Zr2As3P in Pm, Hf substituting for Zr (site 4 of 4), 12.5% Hf | GGA-PBE | unit-cell parameter a 6.770 Å | lattice parameter b 3.666 Å | length of lattice vector c 9.033 Å | mean distance between the dopant and its 9 nearest neighbours 2.827 Å | change in cell volume per atom -0.197 %
cinnabar-type HgTe, (10-10) slab, film thickness 11.0 Å | LDA | E_vac − E_VBM 5.36 eV [expt.: HgTe (F-43m): ionisation energy = 5.5 eV (photoelectric threshold)]
Ag2CuSn in P21/m, (010) surface, 9.1 Å film | GGA-PBE | E_vac − E_F 4.38 eV
BiNiPdSb in No. 156 | PET-OMat-S (machine-learned potential) | E_f -0.24 eV per atom